CN adsorbed on Ru/Si-terminated CsCl-type RuSi(110) precovered with 14.4 Si per nm², 0.97 nm² cell / rev-vdW-DF2 (remark: the surface itself rearranges; an adsorbed state may be short-lived) / net QTAIM charge on the adsorbate: -0.85 e / ΔΦ_ads: 1.22 eV / highest-frequency harmonic mode of the adsorbate: 2166 cm⁻¹
HCl adsorbate on Al-terminated RuAl(100) bearing 5.6 Cl atoms nm⁻², slab area 1.07 × 10⁻¹⁴ cm² per cell / rev-vdW-DF2 (remark: an adsorbed state may be short-lived; the search may have missed a lower arrangement of the layer) / net QTAIM charge on the adsorbate: -0.14 e / ΔΦ_ads: -0.25 eV / highest-frequency harmonic mode of the adsorbate: 1560 cm⁻¹
Si2Cl6 on Si-terminated tetragonal MoSi2(112) with 3.2 PF3 nm⁻² preadsorbed, slab area 1.24 × 10⁻¹⁴ cm² per cell / rev-vdW-DF2 (remark: an adsorbed state may be short-lived) / net QTAIM charge on the adsorbate: 0.00 e / ΔΦ_ads: -0.12 eV / highest-frequency harmonic mode of the adsorbate: 589 cm⁻¹
surface-bound Mo(PF3)3 on silicon-terminated Mo5Si3(110) / rev-vdW-DF2 / net QTAIM charge on the adsorbate: -0.32 e / ΔΦ_ads at an area of 1.68 nm² per adsorbate: 0.43 eV / highest-frequency harmonic mode of the adsorbate: 846 cm⁻¹
surface-bound Al(C2H5)F on aluminum-terminated NiAl(100) / rev-vdW-DF2 / net QTAIM charge on the adsorbate: -0.48 e / ΔΦ_ads at an area of 1.0 nm² per adsorbate: 0.10 eV / highest-frequency harmonic mode of the adsorbate: 2981 cm⁻¹
MoCl5 adsorbed on CO-precovered Mo(321) with 7.2 CO per nm², slab area 1.11 × 10⁻¹⁴ cm² per cell / rev-vdW-DF2 (remark: the layer rearranges into a higher form than its reference, and a lower one may exist; it may split as it lands) / net QTAIM charge on the adsorbate: -1.50 e / ΔΦ_ads: 0.45 eV / highest-frequency harmonic mode of the adsorbate: 327 cm⁻¹
EtSH adsorbed on Si(111), with one F on each top Si atom, 0.87 intact molecules per nm² / r2SCAN+rVV10 (remark: an idealized termination) / net atoms-in-molecules (Bader) charge on the adsorbate: 0.11 e / change in vacuum level on adsorption: -0.62 eV
CH3OH adsorbed on CH2CHCH2-precovered Rh(211) with 2.8 CH2CHCH2 per nm², slab area 1.07 × 10⁻¹⁴ cm² per cell / rev-vdW-DF2 / net QTAIM charge on the adsorbate: 0.01 e / ΔΦ_ads: -0.19 eV / highest-frequency harmonic mode of the adsorbate: 3292 cm⁻¹
Ti(OiPr)4 adsorbed on fluorinated rutile TiO2(110), with 5.2 terminal F and 5.2 bridging F per nm², coverage 0.65 per nm², intact / r2SCAN+rVV10 (remark: partly dissociated, with a bond stretched by over 18%; the surface is metastable, as it has a lower form; at best metastable, as a reacted form is lower in r2SCAN+rVV10) / net atoms-in-molecules (Bader) charge on the adsorbate: 0.41 e / change in vacuum level on adsorption: -1.60 eV
SiH3CH3 on Si-terminated C54 TiSi2(111) with 8.8 preadsorbed Si atoms per nm², slab area 1.36 × 10⁻¹⁴ cm² per cell / rev-vdW-DF2 / net QTAIM charge on the adsorbate: -0.03 e / ΔΦ_ads: -0.09 eV / highest-frequency harmonic mode of the adsorbate: 3023 cm⁻¹
HCOO on the Ru(10-15) surface at a p-cymene precoverage of 0.6 molecules nm⁻², 1.69 nm² cell, cymene: p-cymene / rev-vdW-DF2 (remark: the search may have missed a lower arrangement of the layer) / net QTAIM charge on the adsorbate: -0.62 e / ΔΦ_ads: 0.05 eV / highest-frequency harmonic mode of the adsorbate: 2951 cm⁻¹
adsorbed O3 on the clean (001) face of tetragonal W2N (isostructural with β-Mo2N), 0.68 intact molecules per nm² / r2SCAN+rVV10 (remark: the surface is metastable, as it has a lower form; at best metastable, as a reacted form is lower in r2SCAN+rVV10) / net atoms-in-molecules (Bader) charge on the adsorbate: -1.34 e / change in work function on adsorption (ΔΦ): 0.27 eV
Ta(NMe2)5 adsorbed on bare GaAs(110), 0.74 intact molecules per nm² / r2SCAN+rVV10 / net atoms-in-molecules (Bader) charge on the adsorbate: 0.01 e / change in vacuum level on adsorption: -1.17 eV
CH3CHC adsorbed on the Si/Ti termination of Ti5Si3(0001) / rev-vdW-DF2 (remark: the program warned about an electronic state) / net QTAIM charge on the adsorbate: -1.50 e / ΔΦ_ads at an area of 1.44 nm² per adsorbate: -0.30 eV / highest-frequency harmonic mode of the adsorbate: 3032 cm⁻¹
W(CH3)6 on Si-terminated tetragonal WSi2(112) with 14.5 preadsorbed Si atoms/nm², slab area 1.24 × 10⁻¹⁴ cm² per cell / rev-vdW-DF2 (remark: an adsorbed state may be short-lived; the search may have missed a lower arrangement of the layer) / net QTAIM charge on the adsorbate: -0.33 e / ΔΦ_ads: 0.15 eV / highest-frequency harmonic mode of the adsorbate: 3039 cm⁻¹
AlMe2(OiPr) adsorbed on bare monoclinic HfO2(001), coverage 0.95 per nm², intact / r2SCAN+rVV10 (remark: the surface is metastable, as it has a lower form; at best metastable, as a reacted form is lower in r2SCAN+rVV10; a bond of the surface opens) / net atoms-in-molecules (Bader) charge on the adsorbate: 0.14 e / change in vacuum level on adsorption: -0.37 eV
ZrCl4 adsorbed on AlN(0001), with three F for every four top Al atoms, coverage 1.00 per nm², intact / r2SCAN+rVV10 (remark: the slab has an unscreened polarization field; a bond of the surface opens) / net atoms-in-molecules (Bader) charge on the adsorbate: 0.02 e / change in vacuum level on adsorption: 0.55 eV
SiH3Cl adsorbate on Si-terminated TaSi2(10-12) bearing 15.7 F atoms nm⁻², slab area 1.53 × 10⁻¹⁴ cm² per cell / rev-vdW-DF2 (remark: the surface itself rearranges; the layer rearranges into a lower form than its reference; an adsorbed state may be short-lived; it may split as it lands; the layer has a lower arrangement that the search missed; the search may have missed a lower arrangement of the layer; may include a further rebuilding of the surface) / net QTAIM charge on the adsorbate: 0.04 e / ΔΦ_ads: -0.25 eV / highest-frequency harmonic mode of the adsorbate: 2209 cm⁻¹
CoCp(CO)2 adsorbed on fluorinated bixbyite In2O3(111), with 3.4 bridging F per nm², 0.56 intact molecules per nm² / r2SCAN+rVV10 / net atoms-in-molecules (Bader) charge on the adsorbate: 0.11 e / change in vacuum level on adsorption: -0.89 eV
AlH(CH3)_ad on the RhAl(110) facet terminated by both Al and Rh and already bearing F adatoms at an areal density of 11.9 nm⁻², slab area 1.01 × 10⁻¹⁴ cm² per cell / rev-vdW-DF2 (remark: the surface itself rearranges; an adsorbed state may be short-lived; the layer has a lower arrangement that the search missed; may include a further rebuilding of the surface) / net QTAIM charge on the adsorbate: 1.34 e / ΔΦ_ads: -0.56 eV / highest-frequency harmonic mode of the adsorbate: 3038 cm⁻¹
HCOOH adsorbed on bare wurtzite ZnO(10-10), coverage 0.75 per nm², intact / r2SCAN+rVV10 (remark: at best metastable, as a reacted form is lower in r2SCAN+rVV10) / net atoms-in-molecules (Bader) charge on the adsorbate: -0.17 e / change in vacuum level on adsorption: 0.13 eV
SiH3SiH2SiH2 adsorbate on Si-terminated CoSi2(111) bearing 5.4 Co atoms nm⁻², slab area 1.12 × 10⁻¹⁴ cm² per cell / rev-vdW-DF2 (remark: an adsorbate has partly split) / net QTAIM charge on the adsorbate: 0.29 e / ΔΦ_ads: 0.31 eV / highest-frequency harmonic mode of the adsorbate: 2101 cm⁻¹
AlH3(N(CH3)3) adsorbed on Al-terminated Al3Ta(110) precovered with 17.2 Al per nm², 1.4 nm² cell / rev-vdW-DF2 / net QTAIM charge on the adsorbate: -0.91 e / ΔΦ_ads: -1.28 eV / highest-frequency harmonic mode of the adsorbate: 3048 cm⁻¹
SiH2I adsorbed on Co/Si-terminated CoSi(100) precovered with 13.7 Si per nm², 1.17 nm² cell / rev-vdW-DF2 / net QTAIM charge on the adsorbate: -0.07 e / ΔΦ_ads: 0.11 eV / highest-frequency harmonic mode of the adsorbate: 2157 cm⁻¹
Al(C2H5)Cl* on Al/Cu-terminated θ-CuAl2(101) / rev-vdW-DF2 / net QTAIM charge on the adsorbate: 0.14 e / ΔΦ_ads at an area of 1.41 nm² per adsorbate: -0.11 eV / highest-frequency harmonic mode of the adsorbate: 2978 cm⁻¹
N(CH3)2 adsorbed on the Si-terminated NbSi2(10-12) surface precovered with 13.7 Si atoms/nm², slab area 1.53 × 10⁻¹⁴ cm² per cell / rev-vdW-DF2 (remark: the surface itself rearranges; the layer rearranges into a higher form than its reference, and a lower one may exist; the layer has a lower arrangement that the search missed) / net QTAIM charge on the adsorbate: -0.72 e / ΔΦ_ads: -0.29 eV / highest-frequency harmonic mode of the adsorbate: 2997 cm⁻¹
HfCp2(NH)Cl adsorbed on Hf/N-terminated HfN(100) / rev-vdW-DF2 / net QTAIM charge on the adsorbate: -1.10 e / ΔΦ_ads at an area of 1.54 nm² per adsorbate: 0.26 eV / highest-frequency harmonic mode of the adsorbate: 3429 cm⁻¹
pyridine adsorbed on β-Si3N4(0001) with 6.0 Cl and 6.0 NH per nm², 0.67 intact molecules per nm² / r2SCAN+rVV10 / net atoms-in-molecules (Bader) charge on the adsorbate: 0.01 e / change in vacuum level on adsorption: -0.28 eV
Si-terminated Mo3Si(110) with 8.9 O per nm² preadsorbed plus a further adsorbed O atom, slab area 1.35 × 10⁻¹⁴ cm² per cell / rev-vdW-DF2 (remark: the surface itself rearranges; the layer has a lower arrangement that the search missed) / net QTAIM charge on the adsorbate: -1.58 e / highest-frequency harmonic mode of the adsorbate: 574 cm⁻¹
octafluorocyclobutane adsorbed on bare Cu(100), 0.99 intact molecules per nm² / r2SCAN+rVV10 / net atoms-in-molecules (Bader) charge on the adsorbate: -0.09 e / change in work function on adsorption (ΔΦ): -0.22 eV
Ir(acac)(CO)2 adsorbed on Ir(211) precovered with 7.7 CO per nm², 1.82 nm² cell, acac: acetylacetonate / rev-vdW-DF2 (remark: an adsorbed state may be short-lived; it may split as it lands) / net QTAIM charge on the adsorbate: 0.01 e / ΔΦ_ads: -0.68 eV / highest-frequency harmonic mode of the adsorbate: 3067 cm⁻¹
TiCl4 adsorbed on Al-terminated γ-TiAl(110) precovered with 3.7 CH3CH(CH2)CH3 per nm², slab area 1.37 × 10⁻¹⁴ cm² per cell / rev-vdW-DF2 (remark: the layer rearranges into a higher form than its reference, and a lower one may exist; may include a further rebuilding of the surface) / net QTAIM charge on the adsorbate: -1.70 e / ΔΦ_ads: 0.49 eV / highest-frequency harmonic mode of the adsorbate: 350 cm⁻¹